DFT results

We ran r2SCAN on the (111) facet of orthorhombic TaNbO4 (space group Cmmm) and found that its surface energy is 0.87 J/m2.
We ran r2SCAN on MnAl31O48 (space group P1) and found that its volume is 8.6 Å³/atom.
We ran r2SCAN on the (011) surface of La5Al2 (space group Ibam) and found that its surface energy is 0.85 J/m2.
We ran r2SCAN on cubic Pd7Ge (space group Fm-3m) and found that its density is 11.42 g/cm³, its energy above competing phases is 49 meV/atom, its cohesive energy is 4.25 eV/atom and its states at Fermi level is 1.22 per eV per atom.
We ran HSE06 on LiNbO3-type ZnTiO3 (space group R3c) and found that its calculated least direct gap is 4.70 eV, its density is 5.23 g/cm³ and its energy above competing phases is 53 meV/atom. In the lab, ZnTiO3 (R-3) shows a band gap of 3.06 eV and a density of 5.16 g/cm³.
When tetragonal SrTiO3 (space group I4/mcm) is calculated with r2SCAN, the bulk modulus is 187 GPa. As measured, SrTiO3 (cubic perovskite, Pm-3m) has a bulk modulus of 177 GPa (298 K).
When RuCd3In8Sn4As16 (space group I-4m2) is calculated with r2SCAN+rVV10 (remark: the magnetic order is undecided), the largest atomic moment is 0.22 μB, the magnetisation is 0.00 T, the size of the spin polarisation at Fermi level is 0.00 % and the lead of parallel spins over the best other order is -1 meV per magnetic atom.
We ran r2SCAN on hexagonal CeMgRh (space group P-62m) (remark: the magnetic order is undecided) and found that its largest atomic moment is 0.93 μB, its magnetisation is 0.18 T and its size of the spin polarisation at Fermi level is 51 %.
When monoclinic Pd6Ag3Sb (space group C2/m) is calculated with r2SCAN, the formation energy is -0.21 eV/atom.
When the (0001) facet of rhombohedral Sc2N (space group R-3m) is calculated with the study of adsorption in HSE06 (starting from r2SCAN's structures), the adsorption energy of O by HSE06 is -3.76 eV.
When tetragonal NaAu4Cd2 (space group I4/mmm) is calculated with r2SCAN, the volume is 20.0 Å³/atom.
We ran r2SCAN on half-Heusler NbIrGe (space group F-43m) and found that its magnetic moment is 0.00 μB/atom.
We ran r2SCAN on monoclinic Tm2MoO6 (space group C2/c) and found that its formation energy is -3.27 eV/atom.
When monoclinic NaSbF4 (sodium tetrafluoroantimonate) (space group P21/c) is calculated with HSE06, the calculated band gap is 5.57 eV.
When the (116) facet of tetragonal HfCo2Al5 (space group I4/mmm) is calculated with r2SCAN, the work function is 4.27 eV.
When cubic BaMg3O4 (space group Pm-3m) is calculated with TDDFT on the F centre (PBE0, in an embedded cluster), the mean energy of the F centre's absorption band by TDDFT is 2.37 eV, the photon energy of the lowest part of the F centre's band by TDDFT is 2.37 eV and the splitting of the F centre's band by TDDFT is 0.00 eV.
When orthorhombic Ga4S3 (space group Pnnm) is calculated with r2SCAN+rVV10, the calculated band gap is 1.12 eV.
When interstitial H in Ta3AlC (space group Cmcm) is calculated with r2SCAN (remark: in a cell of 20 atoms), the binding energy of one added H atom is 0.11 eV and the volume that one added H atom takes up is 1.4 Å³.
When hexagonal Ti6Ga2P (space group P-62m) is calculated with r2SCAN, the formation energy is -0.71 eV/atom.
We ran the study of a defect (r2SCAN, against HSE06's band edges) on F_i in post-perovskite magnesium metagermanate and found that its defect's formation energy in mid-gap, under the growth that favours it is 4.09 eV and its interstitial's formation energy in mid-gap, from its element is 0.92 eV.
When O_i in monoclinic Ti3NbC (space group C2/m) is calculated with r2SCAN, the binding energy of one added O atom is 5.96 eV, the volume that one added O atom takes up is 1.4 Å³ and the change of the cell's net moment with one O atom added is 0.00 μB.
When anduoite (ruthenium diarsenide) is calculated with r2SCAN, the energy of the cheapest swap of two unlike atoms is 5.71 eV.
When rhombohedral Hf2Al4C5 (space group R-3m) is calculated with PBEsol, the bulk modulus is 196 GPa.
When rhombohedral Sc3InS6 (space group R3) is calculated with HSE06 with spin-orbit coupling where it matters, at 300 K, the density-of-states mass of the holes in HSE06 is 0.82 mₑ.